At the LDA level, the (112) facet of In5Bi3 (space group I4/mcm) shows a surface energy per unit area of 0.50 J/m2. According to r²SCAN+U+rVV10, the (20-1) facet of Sc2Ti2O7 (space group C2/m) has a surface energy per unit area of 1.25 J/m2. According to r²SCAN, the (001) facet of orthorhombic BaSi2 (space group Pnma) has a surface energy per unit area of 0.48 J/m2. At the LDA level, the (100) facet of MoCr3 (space group Cmcm) (nonmagnetic calculation) shows a surface energy per unit area of 3.77 J/m2.